Computed values

- Co4AgSe8(001) [F-43m], film thickness 14.9 Å: HSE06 DOS within ~0.2 eV of EF 0.302 states/eV per atom
- Ta2Mo(100) [C2/m], film thickness 12.0 Å: N12 (remark: doubtful) DOS within ~0.2 eV of EF 1.177 states/eV per atom
- LaNi2SnP(100) [P4/nmm], film thickness 10.6 Å: LDA DOS within ~0.2 eV of EF 0.669 states/eV per atom
- Heusler MnRu2Ga(110), film thickness 8.4 Å: r²SCAN (remark: not the ground state; doubtful) DOS within ~0.2 eV of EF 0.738 states/eV per atom, spin polarization near EF 34.13 %, largest on-site spin moment 3.893 μB
- Au3AgIn5 [I-4m2]: HSE06 DOS within ~0.2 eV of EF 0.295 states/eV per atom
- AgZn4(101) [I4/mmm], film thickness 8.2 Å: vdW-DF DOS within ~0.2 eV of EF 0.369 states/eV per atom
- LaPt4Zn2Al(10-10) [R-3m], film thickness 4.9 Å: r²SCAN (remark: doubtful) DOS within ~0.2 eV of EF 0.492 states/eV per atom
- Sc3Co2Zn [P4/mmm]: PBEsol DOS within ~0.2 eV of EF 0.580 states/eV per atom, VRH shear modulus G 51.81 GPa, VRH-averaged elastic modulus E 134.2 GPa, C11 183.6 GPa, C12 73.87 GPa, C13 78.98 GPa
- L12 NbIr3(311), film thickness 7.0 Å: PBEsol DOS within ~0.2 eV of EF 0.995 states/eV per atom
- ordered W0.5Mo0.5 [Amm2]: HSE06 DOS within ~0.2 eV of EF 0.387 states/eV per atom
- Na2TiNi2S4 [C2/m]: HSE06 DOS within ~0.2 eV of EF 0.318 states/eV per atom
- CaHgSn, (10-10) film, film thickness ~8 Å: PBEsol DOS within ~0.2 eV of EF 0.642 states/eV per atom